Calculated properties

| Crystal | Space group | System | Functional | Computed smallest direct gap [eV] |
|---|---|---|---|---|
| C2Cl6Zn | P21/c | at 2 GPa | HSE06+D3 | 4.832 |